With HSE06 on r²SCAN geometries, we obtain for a Zn atom (neighbours O at 1.82, 1.93 and 2.02 Å; nearest metal Zn at 2.54 Å; 3.91 Å from the defect) at an O vacancy holding one H (charge 0; as H on metal; the missing O was bonded to 3 In and 1 Ga; nearest metals Ga at 1.9 Å, In at 2.6 Å, In at 2.6 Å, In at 3.2 Å and Ga at 3.2 Å) in InGaZnO4 (amorphous, low density, 5.53 g/cm³) (remark: not checked against measurements; a learned potential made the glass; the isotropic part lacks core polarization; this form is never the stable one in HSE06) an isotropic value of the ⁶⁷Zn hyperfine A tensor of 118 MHz, a ⁶⁷Zn hyperfine principal value (smallest in magnitude) of 105 MHz, an intermediate-magnitude principal component of the zinc-67 hyperfine interaction of 107 MHz and a largest-magnitude principal value of the ⁶⁷Zn hyperfine tensor of 142 MHz.
With LAK on r²SCAN geometries, we obtain for a Zn atom (neighbours O at 1.86, 1.93 and 2.12 Å; nearest metal In at 2.89 Å; 1.92 Å from the defect) at an O vacancy (charge +1; the missing O was bonded to 2 In and 2 Zn; nearest metals Zn at 1.9 Å, In at 2.0 Å, In at 2.1 Å, Zn at 2.3 Å and Zn at 3.1 Å) in amorphous In-Zn oxide (In:Zn = 1:1) (remark: not checked against measurements; a learned potential made the glass; it may ionize in a larger cell; the isotropic part lacks core polarization; this form is never the stable one in HSE06) an isotropic value of the ⁶⁷Zn hyperfine A tensor of 109 MHz, a ⁶⁷Zn hyperfine principal value (smallest in magnitude) of 99.0 MHz, an intermediate-magnitude principal component of the zinc-67 hyperfine interaction of 104 MHz and a largest-magnitude principal value of the ⁶⁷Zn hyperfine tensor of 124 MHz.
With r2SCAN, we obtain for a Zn atom (neighbours O at 1.93, 1.95 and 1.95 Å; nearest metal Zn at 2.85 Å; 1.87 Å from the defect) at an O vacancy (charge +1; the missing O was bonded to 4 Zn; nearest metals Zn at 1.9 Å, Zn at 1.9 Å, Zn at 2.7 Å, Zn at 2.7 Å and Zn at 3.4 Å) in amorphous In-Ga-Zn-O (In:Ga:Zn = 1:1:4) (remark: not checked against measurements; a learned potential made the glass; it may ionize in a larger cell; the isotropic part lacks core polarization; this form is never the stable one in HSE06) an isotropic value of the ⁶⁷Zn hyperfine A tensor of 109 MHz, a ⁶⁷Zn hyperfine principal value (smallest in magnitude) of 99.0 MHz, an intermediate-magnitude principal component of the zinc-67 hyperfine interaction of 104 MHz and a largest-magnitude principal value of the ⁶⁷Zn hyperfine tensor of 124 MHz.
Calculations on a Zn atom (neighbours O at 1.90, 1.92, 1.94 and 2.05 Å; nearest metal Zn at 3.01 Å; 5.85 Å from the defect) at interstitial H (charge 0; as H on metal; nearest metals Zn at 1.7 Å, In at 1.8 Å, Zn at 2.7 Å, Ga at 3.3 Å and In at 3.4 Å) in amorphous In-Ga-Zn-O (In:Ga:Zn = 1:1:2) with LAK on r²SCAN geometries (remark: a learned potential made the glass; the structure isn't a minimum in HSE06; the isotropic part lacks core polarization; this form is never the stable one in HSE06) yield an isotropic value of the ⁶⁷Zn hyperfine A tensor of -16.1 MHz, a ⁶⁷Zn hyperfine principal value (smallest in magnitude) of -9.1 MHz, an intermediate-magnitude principal component of the zinc-67 hyperfine interaction of -16.9 MHz and a largest-magnitude principal value of the ⁶⁷Zn hyperfine tensor of -22.2 MHz.